Simulation summary

PBEsol ΔSCF on r²SCAN+rVV10 geometries predicts that an N atom (in C8H26HfN4; bonded to H, 2 C and Hf; donating an H bond to O; one of 2 alike) of reacted Hf(NMe2)4 (turned into C8H26HfN4 (with H2 from the slab, on O)) on AlN(0001), with OH on three in four of the top Al atoms and H2O on the rest (coverage 1.00 per nm²) (remark: its lab check passed, but had no case like this; the slab has an unscreened polarization field; the surface is metastable, as it has a lower form; the slab's own field lowers the top's lines by roughly 0.55 eV against the substrate's; other products may be lower) has a binding energy E_b of the nitrogen 1s level with respect to the vacuum level of the surface without adsorbates (calibrated to one measured line) of 405.19 eV and a N 1s CLS relative to the substrate component of 3.29 eV.

r²SCAN + harmonic transition-state theory predicts that V_O near the Al2O3/GaSb(001) interface (Ga-terminated GaSb) (0.2 Å into the amorphous Al2O3 from interface 1, the upper cation-terminated (001) face of GaSb against Al2O3, total charge +1, reaction: H in the O vacancy → the vacancy + H on a nearby anion) (remark: one path at one site in one model; only H's modes are counted; no tunnelling; not checked against measurements) has a H/D KIE for the forward step at 125 °C of 1.5 and a H/D KIE for the forward step at 400 °C of 1.5.

TASK gives near-interface oxygen vacancy in a-La2O3/a-HfO2 (4.3 Å into the amorphous HfO2 from interface 1, at a site bonded to 3 Hf) (remark: one site in one model; the same calculation in HSE06 missed its lab check) a (+1/0) charge transition level above the VBM of amorphous La2O3 of 2.70 eV.

ωB97M-V//ωB97X-D3(BJ) gives the reactant-side complex (gas-phase protolysis, TiI4 + PH3 → Ti(PH2)I3 + HI) (singlet) (remark: not checked against measurements) a relative enthalpy ΔH at 298 K (isolated reactants taken as zero) of -26.8 kJ/mol.

PBEsol gives the Al impurity on the (111) surface of cubic Co (space group Fm-3m, no. 225) (unreconstructed, with the B step (close-packed, with a triangular microfacet), on the vicinal (332) surface with terraces 11.3 Å wide, one Al per 7.3 Å of step, with Al in place of a top-layer Co atom in the terrace's middle) a μ(Al) of 0.1 Bohr magnetons.

r²SCAN+rVV10 gives Ce-doped antipolar orthorhombic Pbca Hf0.5Zr0.5O2 with 12.5% of the cation sites occupied by Ce (clamped to the polar phase's (001) plane at 0% biaxial strain, in its own lowest orientation, one quasi-random Hf14Zr14Ce4O64 cell) a Ce effective coordination number of 6.8, a mean bond length of cerium atoms of 2.266 Å, a Hf effective coordination number of 6.9, a mean bond length of hafnium atoms of 2.139 Å, a Zr effective coordination number of 6.8 and a mean bond length of zirconium atoms of 2.152 Å.

r²SCAN-D4//ωB97X-D3(BJ) gives the gas-phase dissociative ionization e⁻ + MnEt(CO)4 → MnEt(CO)3 + CO⁺ + 2 e⁻ (remark: not checked against measurements) a thermodynamic threshold (T = 0 K) of 15.51 eV.

LAK on r²SCAN geometries gives S-doped SiGe (F-43m, 7.3×10²⁰ cm⁻³, 3.12% of Si sites substituted) (ordered alloy, periodic array of neutral dopants, at the undoped r2SCAN lattice, site symmetry -43m, no spin-orbit coupling) (remark: not checked against measurements) a calculated undoped host band gap of 1.112 eV.